{"formula": "clean Si₀.₅Ge₀.₅(001)-(2×1) strained to Si (−2.0%)", "case": "reaction Al (adatom) + Si (top layer) → Al (top layer) + Si (adatom) (an adatom's exchange into the top layer), lateral cell area of 2.36 nm²", "xc": "transition-state theory on RPBE//r2SCAN+rVV10", "remark": "not checked against measurements; one random arrangement of the alloy", "log10 of the rate constant of crossing the barrier in s⁻¹ (400 °C)": 5.2, "log10 of the rate constant of crossing the barrier in s⁻¹ (600 °C)": 7.0, "log10 of the rate constant of crossing the barrier in s⁻¹ (800 °C)": 8.2, "log10 of the rate constant of crossing the barrier in s⁻¹ (1000 °C)": 9.0}
{"formula": "SiOC(CH₃)(CHC(CH₃)(O))* → acac* + Si* on the Ni(111) surface", "case": "acac: acetylacetonate", "xc": "rev-vdW-DF2", "remark": "this method missed its lab check", "activation barrier from the adsorbed reactant [eV]": 0.70}
{"formula": "bare Mo(110)", "case": "1,3-dimethylimidazol-2-ylidene adsorbed, 1.12 nm² cell", "xc": "transition-state theory on optB88-vdW//r2SCAN+rVV10", "remark": "not checked against measurements", "Arrhenius activation energy of molecular desorption (250 °C) [eV]": 3.23, "log10 of the rate constant of molecular desorption in s⁻¹ (150 °C)": -19.4, "log10 of the rate constant of molecular desorption in s⁻¹ (250 °C)": -12.0, "log10 of the rate constant of molecular desorption in s⁻¹ (350 °C)": -7.0, "log10 of the rate constant of molecular desorption in s⁻¹ (450 °C)": -3.4}
{"formula": "isolated neutral Co–Zn diatomic system", "case": "lowest state found, referenced to the free atoms", "xc": "scalar-relativistic r2SCAN", "remark": "not checked against measurements", "interaction energy (0.25 Å apart) [eV]": 8538.3, "interaction energy (0.3 Å apart) [eV]": 5533.7, "interaction energy (0.35 Å apart) [eV]": 3795.1, "interaction energy (0.4 Å apart) [eV]": 2582.7, "interaction energy (0.45 Å apart) [eV]": 1768.6, "interaction energy (0.5 Å apart) [eV]": 1242.9}